Computed values

compound; theory; remark; φ_Bp [eV]
amorphous HfO2–Co3Ca interface; r2SCAN with HSE06 band edges; "a learned potential made the glass; doubtful"; 4.483